DFT results

[MACE-MPA-0 (machine-learned potential)] Mo2RuCo intermetallic (space group P4/mmm, #123), on the lattice of Ta2RuCo: lowest Γ-point phonon frequency excluding acoustic modes (imaginary reported as negative) = -104.3 1/cm
[PBE+D3] BaGaGeH (space group P3m1, #156), +4.5% biaxial strain in the (11-20) plane, other dimensions held: lowest Γ-point phonon frequency excluding acoustic modes (imaginary reported as negative) = 78.11 1/cm
[PBE] Hf5Ni9As7 (hafnium nickel arsenide) (space group Amm2, #38): lattice constant a = 3.832 angstrom, lattice parameter b = 25.35 angstrom, unit-cell parameter c = 6.351 angstrom
[PBE+U] Ca2MnO3F (space group P4/nmm): cell volume per atom = 13.0 Å^3/atom